Within DFT (r2SCAN), a Zn atom (bonded to 4 O; 3.78 Å from the defect) at an O vacancy with one H 3.4 Å away (charge -1; as H on metal; the missing O was bonded to 4 Zn; the metals nearest to the vacant site are In at 1.8 Å, Zn at 1.9 Å, Zn at 1.9 Å, Zn at 2.7 Å and Zn at 3.1 Å) in amorphous In-Zn-O with In:Zn = 1:3 (remark: not checked against measurements; a learned potential made the glass; it may ionize in a larger cell; metals trap two of the electrons, and in HSE06 such forms are almost never as stable as charge +1; without the cell's charged background, about 0.2 eV higher per unit of positive charge; with the core hole its sign may differ) is found to have a ΔE$_B$(Zn 1s, initial state) with respect to the pristine-film Zn average of 0.04 eV and an initial-state ΔBE(Zn 1s) vs. the same atom without the defect of 0.02 eV.

Within DFT (r2SCAN), a Zn atom (bonded to 4 O; 3.75 Å from the defect) at an O vacancy (charge +2; the missing O was bonded to 1 In, 1 Ga and 1 Zn; nearest metals Ga at 2.1 Å, Zn at 2.1 Å, In at 2.2 Å, Ga at 3.1 Å and Ga at 3.3 Å) in amorphous mixed oxide of indium, gallium and zinc in the atomic proportions 3:2:1 (remark: not checked against measurements; a learned potential made the glass; without the cell's charged background, about 0.2 eV higher per unit of positive charge; with the core hole its sign may differ) is found to have a ΔE$_B$(Zn 1s, initial state) with respect to the pristine-film Zn average of 0.19 eV and an initial-state ΔBE(Zn 1s) vs. the same atom without the defect of -0.03 eV.

Within DFT (r2SCAN), a Zn atom (neighbours O at 1.93, 1.94 and 2.01 Å; H at 1.68 Å; nearest metal Zn at 3.03 Å; 1.68 Å from the defect) at an O vacancy holding one H (charge +1; as H on metal; the missing O was bonded to 2 In and 2 Zn; nearest metals Zn at 1.9 Å, Zn at 1.9 Å, In at 2.1 Å, In at 2.5 Å and Zn at 3.7 Å) in amorphous mixed oxide of indium, gallium and zinc in the atomic proportions 3:1:1 (remark: not checked against measurements; a learned potential made the glass; without the cell's charged background, about 0.2 eV higher per unit of positive charge; with the core hole its sign may differ) is found to have a ΔE$_B$(Zn 1s, initial state) with respect to the pristine-film Zn average of 0.52 eV and an initial-state ΔBE(Zn 1s) vs. the same atom without the defect of 0.63 eV.

Within DFT (r2SCAN), a Zn atom (neighbours O at 1.93, 2.05 and 2.31 Å; H at 1.60 Å; nearest metal Ga at 2.83 Å; 1.6 Å from the defect) at interstitial H (charge -1; as H on metal; nearest metals Zn at 1.6 Å, Zn at 1.8 Å, Zn at 2.9 Å, In at 3.3 Å and Ga at 3.5 Å) in amorphous In-Ga-Zn oxide (In:Ga:Zn = 1:2:1) (remark: not checked against measurements; a learned potential made the glass; usually not the lowest form at this charge; includes a lasting rearrangement of the glass; without the cell's charged background, about 0.2 eV higher per unit of positive charge; with the core hole its sign may differ) is found to have a ΔE$_B$(Zn 1s, initial state) with respect to the pristine-film Zn average of 0.62 eV and an initial-state ΔBE(Zn 1s) vs. the same atom without the defect of 0.21 eV.

A Zn atom (bonded to 3 O; to 4 O without the defect; 2.41 Å from the defect) at an O vacancy (charge +2; the missing O was bonded to 1 Ga and 2 Zn; nearest metals Zn at 2.4 Å, Ga at 2.4 Å, Zn at 3.0 Å, Zn at 3.2 Å and Zn at 3.5 Å) in amorphous Ga-Zn-O with Ga:Zn = 1:2 was studied in DFT (r2SCAN) (remark: not checked against measurements; a learned potential made the glass; without the cell's charged background, about 0.2 eV higher per unit of positive charge; with the core hole its sign may differ), where its ΔE$_B$(Zn 1s, initial state) with respect to the pristine-film Zn average equals 0.94 eV and its initial-state ΔBE(Zn 1s) vs. the same atom without the defect equals 1.30 eV.

A Zn atom (bonded to 4 O; 3.58 Å from the defect) at an O vacancy with one H 2.5 Å away (charge -1; as H on metal; the missing O was bonded to 4 In; the metals nearest to the vacant site are In at 1.6 Å, In at 1.9 Å, In at 2.4 Å, In at 2.6 Å and Zn at 3.6 Å) in amorphous In-Zn oxide (In:Zn = 2:1) was studied in DFT (r2SCAN) (remark: not checked against measurements; a learned potential made the glass; it may ionize in a larger cell; metals trap two of the electrons, and in HSE06 such forms are almost never as stable as charge +1; without the cell's charged background, about 0.2 eV higher per unit of positive charge; with the core hole its sign may differ), where its ΔE$_B$(Zn 1s, initial state) with respect to the pristine-film Zn average equals -0.08 eV and its initial-state ΔBE(Zn 1s) vs. the same atom without the defect equals 0.02 eV.

A Zn atom (bonded to 4 O; 3.06 Å from the defect) at interstitial H (charge -1; as a hydroxyl; nearest metals Zn at 2.7 Å, In at 2.7 Å, Zn at 2.8 Å, Zn at 3.1 Å and Zn at 3.1 Å) in amorphous In-Zn oxide (In:Zn = 1:2) was studied in DFT (r2SCAN) (remark: not checked against measurements; a learned potential made the glass; it may ionize in a larger cell; metals trap two of the electrons, and in HSE06 such forms are almost never as stable as charge +1; includes a lasting rearrangement of the glass; without the cell's charged background, about 0.2 eV higher per unit of positive charge; with the core hole its sign may differ), where its ΔE$_B$(Zn 1s, initial state) with respect to the pristine-film Zn average equals 0.26 eV and its initial-state ΔBE(Zn 1s) vs. the same atom without the defect equals 0.06 eV.

Within DFT (r2SCAN), a Zn atom (neighbours O at 2.02, 2.03, 2.05, 2.08 and 2.12 Å; nearest metal Zn at 2.92 Å; 3.69 Å from the defect) at interstitial H (charge +1; as a hydroxyl; nearest metals In at 2.7 Å, Zn at 2.7 Å, In at 2.8 Å, In at 2.9 Å and In at 3.2 Å) in amorphous In-Zn-O with In:Zn = 5:1 (remark: not checked against measurements; a learned potential made the glass; includes a lasting rearrangement of the glass; without the cell's charged background, about 0.2 eV higher per unit of positive charge; with the core hole its sign may differ) is found to have a ΔE$_B$(Zn 1s, initial state) with respect to the pristine-film Zn average of -0.47 eV and an initial-state ΔBE(Zn 1s) vs. the same atom without the defect of -0.56 eV.

Within DFT (r2SCAN), a Zn atom (bonded to 4 O; 3.93 Å from the defect) at an O vacancy (charge +2; the missing O was bonded to 2 In and 2 Zn; nearest metals Zn at 2.1 Å, In at 2.3 Å, In at 2.3 Å, Zn at 2.4 Å and Zn at 3.5 Å) in amorphous mixed oxide of indium, gallium and zinc in the atomic proportions 2:1:3 (remark: not checked against measurements; a learned potential made the glass; without the cell's charged background, about 0.2 eV higher per unit of positive charge; with the core hole its sign may differ) is found to have a ΔE$_B$(Zn 1s, initial state) with respect to the pristine-film Zn average of -0.14 eV and an initial-state ΔBE(Zn 1s) vs. the same atom without the defect of -0.12 eV.

A Zn atom (bonded to 4 O; 2.58 Å from the defect) at interstitial H (charge -1; as a hydroxyl; nearest metals Zn at 2.6 Å, In at 2.7 Å, Ga at 2.8 Å, In at 2.9 Å and In at 2.9 Å) in amorphous mixed oxide of indium, gallium and zinc in the atomic proportions 5:1:6 was studied in DFT (r2SCAN) (remark: not checked against measurements; a learned potential made the glass; it may ionize in a larger cell; metals trap two of the electrons, and in HSE06 such forms are almost never as stable as charge +1; without the cell's charged background, about 0.2 eV higher per unit of positive charge; with the core hole its sign may differ), where its ΔE$_B$(Zn 1s, initial state) with respect to the pristine-film Zn average equals 0.02 eV and its initial-state ΔBE(Zn 1s) vs. the same atom without the defect equals 0.17 eV.

A Zn atom (bonded to 4 O; 2.68 Å from the defect) at an O vacancy (charge 0; the missing O was bonded to 2 Ga and 1 Zn; nearest metals Ga at 1.6 Å, Ga at 1.7 Å, Zn at 2.7 Å, Ga at 3.4 Å and Zn at 3.5 Å) in amorphous mixed oxide of indium, gallium and zinc in the atomic proportions 2:3:1 was studied in DFT (r2SCAN) (remark: not checked against measurements; a learned potential made the glass; with the core hole its sign may differ), where its ΔE$_B$(Zn 1s, initial state) with respect to the pristine-film Zn average equals 0.37 eV and its initial-state ΔBE(Zn 1s) vs. the same atom without the defect equals 0.29 eV.

Within DFT (r2SCAN), a Zn atom (bonded to 4 O; 2.86 Å from the defect) at an O vacancy holding one H (charge +1; as H on metal; the missing O was bonded to 1 In, 2 Ga and 1 Zn; nearest metals Ga at 1.8 Å, In at 2.3 Å, Ga at 2.8 Å, Zn at 2.9 Å and Zn at 3.2 Å) in amorphous mixed oxide of indium, gallium and zinc in the atomic proportions 1:4:1 (remark: not checked against measurements; a learned potential made the glass; without the cell's charged background, about 0.2 eV higher per unit of positive charge; with the core hole its sign may differ) is found to have a ΔE$_B$(Zn 1s, initial state) with respect to the pristine-film Zn average of 0.53 eV and an initial-state ΔBE(Zn 1s) vs. the same atom without the defect of 0.91 eV.

Within DFT (r2SCAN), a Zn atom (bonded to 4 O; 2.08 Å from the defect) at an O vacancy (charge 0; the missing O was bonded to 2 Ga and 1 Zn; nearest metals Ga at 1.5 Å, Ga at 1.7 Å, Zn at 2.1 Å, Ga at 3.2 Å and In at 3.5 Å) in amorphous In-Ga-Zn oxide (In:Ga:Zn = 10:1:1) (remark: not checked against measurements; a learned potential made the glass; it may ionize in a larger cell; with the core hole its sign may differ) is found to have a ΔE$_B$(Zn 1s, initial state) with respect to the pristine-film Zn average of 0.27 eV and an initial-state ΔBE(Zn 1s) vs. the same atom without the defect of 0.21 eV.

Within DFT (r2SCAN), a Zn atom (bonded to 4 O; 3.47 Å from the defect) at an O vacancy holding one H (charge +1; as H on metal; the missing O was bonded to 1 Ga and 2 Zn; nearest metals Ga at 1.7 Å, Zn at 1.9 Å, Zn at 2.1 Å, Ga at 3.2 Å and Zn at 3.2 Å) in amorphous Ga-Zn-O with Ga:Zn = 1:5 (remark: not checked against measurements; a learned potential made the glass; without the cell's charged background, about 0.2 eV higher per unit of positive charge; with the core hole its sign may differ) is found to have a ΔE$_B$(Zn 1s, initial state) with respect to the pristine-film Zn average of 0.09 eV and an initial-state ΔBE(Zn 1s) vs. the same atom without the defect of 0.00 eV.

A Zn atom (bonded to 4 O; 3.48 Å from the defect) at an O vacancy holding one H (charge -1; as H on metal; the missing O was bonded to 4 In; nearest metals In at 1.8 Å, In at 1.9 Å, In at 2.1 Å, In at 2.8 Å and Ga at 3.7 Å) in amorphous mixed oxide of indium, gallium and zinc in the atomic proportions 5:1:3 was studied in DFT (r2SCAN) (remark: not checked against measurements; a learned potential made the glass; it may ionize in a larger cell; metals trap two of the electrons, and in HSE06 such forms are almost never as stable as charge +1; without the cell's charged background, about 0.2 eV higher per unit of positive charge; with the core hole its sign may differ), where its ΔE$_B$(Zn 1s, initial state) with respect to the pristine-film Zn average equals 0.49 eV and its initial-state ΔBE(Zn 1s) vs. the same atom without the defect equals 0.11 eV.

A Zn atom (bonded to 3 O; to 4 O without the defect; 3.76 Å from the defect) at an O vacancy holding two H (charge +2; as one H on metal and a hydroxyl; the missing O was bonded to 4 Zn; nearest metals Zn at 1.7 Å, Zn at 2.0 Å, Zn at 2.2 Å, Zn at 2.6 Å and In at 3.1 Å) in amorphous In-Zn-O with In:Zn = 1:5 was studied in DFT (r2SCAN) (remark: not checked against measurements; a learned potential made the glass; includes a lasting rearrangement of the glass; without the cell's charged background, about 0.2 eV higher per unit of positive charge; with the core hole its sign may differ), where its ΔE$_B$(Zn 1s, initial state) with respect to the pristine-film Zn average equals 0.69 eV and its initial-state ΔBE(Zn 1s) vs. the same atom without the defect equals 0.47 eV.

A Zn atom (neighbours O at 1.98, 2.02, 2.06 and 2.19 Å; H at 1.85 Å; nearest metal Ga at 2.87 Å; 1.75 Å from the defect) at an O vacancy holding two H (charge 0; as two H on metals; the missing O was bonded to 1 In, 2 Ga and 1 Zn; nearest metals Ga at 1.7 Å, Zn at 1.8 Å, In at 2.2 Å, Ga at 3.1 Å and In at 3.7 Å) in amorphous In-Ga-Zn oxide (In:Ga:Zn = 2:1:1) was studied in DFT (r2SCAN) (remark: not checked against measurements; a learned potential made the glass; with the core hole its sign may differ), where its ΔE$_B$(Zn 1s, initial state) with respect to the pristine-film Zn average equals 0.52 eV and its initial-state ΔBE(Zn 1s) vs. the same atom without the defect equals 0.19 eV.

Within DFT (r2SCAN), a Zn atom (with a share of the trapped electrons; neighbours O at 2.02, 2.02 and 2.03 Å; nearest metal Ga at 2.43 Å; 2.66 Å from the defect) at interstitial H (charge -1; as a hydroxyl; nearest metals Ga at 2.3 Å, Ga at 2.4 Å, Ga at 2.6 Å, Zn at 2.7 Å and Ga at 3.1 Å) in amorphous Ga-Zn oxide (Ga:Zn = 5:1) (remark: not checked against measurements; a learned potential made the glass; metals trap two of the electrons; without the cell's charged background, about 0.2 eV higher per unit of positive charge; with the core hole its sign may differ) is found to have a ΔE$_B$(Zn 1s, initial state) with respect to the pristine-film Zn average of 0.22 eV and an initial-state ΔBE(Zn 1s) vs. the same atom without the defect of -0.05 eV.

Within DFT (r2SCAN), a Zn atom (bonded to 3 O; to 4 O without the defect; 3.68 Å from the defect) at interstitial H (charge -1; as a hydroxyl; nearest metals Ga at 2.5 Å, Zn at 2.5 Å, Zn at 2.5 Å, Ga at 3.0 Å and Ga at 3.0 Å) in amorphous Ga-Zn-O with Ga:Zn = 2:1 (remark: not checked against measurements; a learned potential made the glass; metals trap two of the electrons; includes a lasting rearrangement of the glass; without the cell's charged background, about 0.2 eV higher per unit of positive charge; with the core hole its sign may differ) is found to have a ΔE$_B$(Zn 1s, initial state) with respect to the pristine-film Zn average of 0.88 eV and an initial-state ΔBE(Zn 1s) vs. the same atom without the defect of 0.80 eV.

A Zn atom (bonded to 4 O; 3.71 Å from the defect) at an O vacancy with one H 4.1 Å away (charge +1; as H on metal; the missing O was bonded to 2 Ga and 1 Zn; the metals nearest to the vacant site are Zn at 2.0 Å, Ga at 2.5 Å, Ga at 3.3 Å, In at 3.6 Å and In at 3.7 Å) in low-density a-InGaZnO$_4$ (ρ = 4.75 g/cm³) was studied in DFT (r2SCAN) (remark: not checked against measurements; a learned potential made the glass; includes a lasting rearrangement of the glass; without the cell's charged background, about 0.2 eV higher per unit of positive charge; with the core hole its sign may differ), where its ΔE$_B$(Zn 1s, initial state) with respect to the pristine-film Zn average equals 0.25 eV and its initial-state ΔBE(Zn 1s) vs. the same atom without the defect equals -0.17 eV.

Within DFT (r2SCAN), a Zn atom (bonded to 4 O and 1 H; to 4 O without the defect; 1.72 Å from the defect) at interstitial H (charge -1; as H on metal; nearest metals Zn at 1.7 Å, Zn at 1.7 Å, Ga at 2.6 Å, Ga at 3.0 Å and Zn at 3.6 Å) in amorphous In-Ga-Zn oxide (In:Ga:Zn = 1:3:2) (remark: not checked against measurements; a learned potential made the glass; usually not the lowest form at this charge; without the cell's charged background, about 0.2 eV higher per unit of positive charge; with the core hole its sign may differ) is found to have a ΔE$_B$(Zn 1s, initial state) with respect to the pristine-film Zn average of -0.06 eV and an initial-state ΔBE(Zn 1s) vs. the same atom without the defect of -0.31 eV.

A Zn atom (bonded to 4 O; 3.83 Å from the defect) at interstitial H (charge +1; as a hydroxyl; nearest metals In at 2.5 Å, Ga at 2.5 Å, In at 2.6 Å, In at 2.7 Å and Zn at 2.8 Å) in amorphous mixed oxide of indium, gallium and zinc in the atomic proportions 3:1:2 was studied in DFT (r2SCAN) (remark: not checked against measurements; a learned potential made the glass; without the cell's charged background, about 0.2 eV higher per unit of positive charge; with the core hole its sign may differ), where its ΔE$_B$(Zn 1s, initial state) with respect to the pristine-film Zn average equals -0.14 eV and its initial-state ΔBE(Zn 1s) vs. the same atom without the defect equals -0.01 eV.

Within DFT (r2SCAN), a Zn atom (bonded to 3 O; to 4 O without the defect; 1.69 Å from the defect) at an O vacancy (charge 0; the missing O was bonded to 2 In, 1 Ga and 1 Zn; nearest metals Zn at 1.7 Å, Ga at 1.7 Å, In at 2.4 Å, In at 2.4 Å and Ga at 3.3 Å) in amorphous mixed oxide of indium, gallium and zinc in the atomic proportions 4:1:1 (remark: not checked against measurements; a learned potential made the glass; with the core hole its sign may differ) is found to have a ΔE$_B$(Zn 1s, initial state) with respect to the pristine-film Zn average of 1.08 eV and an initial-state ΔBE(Zn 1s) vs. the same atom without the defect of 0.57 eV.

A Zn atom (bonded to 4 O; 2.59 Å from the defect) at interstitial H (charge -1; as a hydroxyl; nearest metals Zn at 2.4 Å, Zn at 2.5 Å, Zn at 2.6 Å, Zn at 2.7 Å and In at 2.8 Å) in amorphous In-Ga-Zn oxide (In:Ga:Zn = 1:1:2) was studied in DFT (r2SCAN) (remark: not checked against measurements; a learned potential made the glass; it may ionize in a larger cell; metals trap two of the electrons, and in HSE06 such forms are almost never as stable as charge +1; without the cell's charged background, about 0.2 eV higher per unit of positive charge; with the core hole its sign may differ), where its ΔE$_B$(Zn 1s, initial state) with respect to the pristine-film Zn average equals 0.24 eV and its initial-state ΔBE(Zn 1s) vs. the same atom without the defect equals 0.06 eV.

A Zn atom (neighbours O at 1.86, 1.89 and 1.93 Å; nearest metal Ga at 2.98 Å; 3.65 Å from the defect) at interstitial H (charge +1; as a hydroxyl; nearest metals Zn at 2.2 Å, Zn at 2.4 Å, Ga at 2.4 Å, In at 2.7 Å and Zn at 2.8 Å) in amorphous mixed oxide of indium, gallium and zinc in the atomic proportions 1:3:6 was studied in DFT (r2SCAN) (remark: not checked against measurements; a learned potential made the glass; without the cell's charged background, about 0.2 eV higher per unit of positive charge; with the core hole its sign may differ), where its ΔE$_B$(Zn 1s, initial state) with respect to the pristine-film Zn average equals 0.71 eV and its initial-state ΔBE(Zn 1s) vs. the same atom without the defect equals 0.89 eV.

A Zn atom (with a share of the trapped electrons; neighbours O at 1.92, 2.05 and 2.29 Å; nearest metal Ga at 2.33 Å; 4.18 Å from the defect) at interstitial H (charge -1; as a hydroxyl; nearest metals Zn at 2.4 Å, Zn at 2.4 Å, Zn at 2.5 Å, Zn at 2.6 Å and Ga at 2.7 Å) in amorphous Ga-Zn oxide (Ga:Zn = 1:1) was studied in DFT (r2SCAN) (remark: not checked against measurements; a learned potential made the glass; metals trap two of the electrons; includes a lasting rearrangement of the glass; without the cell's charged background, about 0.2 eV higher per unit of positive charge; with the core hole its sign may differ), where its ΔE$_B$(Zn 1s, initial state) with respect to the pristine-film Zn average equals 0.49 eV and its initial-state ΔBE(Zn 1s) vs. the same atom without the defect equals 0.37 eV.